## Sr2O(CN2) (R-3m, #166), O-site F (FO), in the growth that favours it most
r2SCAN with HSE06 band edges results
remark: further charges may be stable
formation energy (E_F = E_g/2): -0.41 eV

## SrCu2(BO3)2 (SCBO) (I4/mcm, #140), (112) surface plane, terminated by O (out of 3 O) over B, 2 O, Cu, 2 O (out of 3 O) and Sr2Cu2B2O2, from the bulk band edges
HSE06 results
EA: 2.87 eV

## calcium zinc oxide CaZnO2 (Pna21, #33), O-site Cl (ClO), site 4a at 0.1 0.14 0.45
HSE06 results
charge-state transition level (0/+) referenced to the VBM: 3.77 eV
donor ionization energy (0/+): 0.07 eV

## CuS2Cl (P21/c, #14)
r2SCAN+rVV10 results
monolayer thickness t (top to bottom atomic plane): 2.85 Å
basal spacing of the crystal: 4.93 Å
distance of closest approach between atoms of different layers: 3.48 Å

## wurtzite beryllia, defect pair of a H interstitial and O-site F (H(i)–F(O))
r2SCAN results
metastable charge-state transition level (+/2+) referenced to the VBM: 4.40 eV
metastable charge-state transition level (0/+) referenced to the VBM: 2.60 eV
metastable acceptor ionization energy (-/0): 8.23 eV
metastable charge-state transition level (2-/-) referenced to the VBM: 7.35 eV
metastable charge-state transition level (3-/2-) referenced to the VBM: 8.73 eV

## epsilon-Bi2O3 (Pccn)
r2SCAN results
formation energy from the elements: -1.28 eV per atom
experimental value: Bi2O3 (monoclinic, P21/c): formation enthalpy = -574 kJ/mol (298 K)

## Cd0.938Ti0.062S (P63mc, #186), randomly mixed alloy
r2SCAN+rVV10 results
heat of mixing: 21.0 meV per atom
interaction parameter Ω: 0.716 eV per shared site
net spin magnetic moment per atom: 0.06 μB/atom
ρ: 4.68 g/cm³
excess volume relative to Vegard's law: 1.4 %

## lithium barium arsenide LiBaAs (P-6m2, #187), As-site Ge (GeAs)
r2SCAN+rVV10 with HSE06 band edges results
photoluminescence linewidth at 300 K for recombination of a valence-band hole with the defect in charge state -1: 0.26 eV